Calculated properties

1. orthorhombic ordered Mg0.25Zn0.75O (Amm2): MACE-MPA-0 (machine-learned potential) volume 13 Å³/atom
2. orthorhombic TiNbSi4 (F222): PET-OMat-S (machine-learned potential) volume 15 Å³/atom
3. AuCd-type MoPt: MACE-MPA-0 (machine-learned potential) volume 15 Å³/atom
4. monoclinic SnGe2N4 (P21/m): r2SCAN volume 14 Å³/atom
5. orthorhombic Ti2N2O (Cmc21): PBE volume 17 Å³/atom
6. monoclinic AgS (C2/c): PW91 volume 21 Å³/atom
7. rhombohedral Mg6AsP2Br3 (R32): AM05 volume 26 Å³/atom
8. In4Ga2PNAs4 (C222): PBE volume 24 Å³/atom